When triclinic NiSc3O6 (P-1) is calculated with r2SCAN, the mass density is 4.30 g/cc, the E_hull (compound itself excluded from the hull) is 36 meV per atom and the E_coh is 6.50 eV/atom.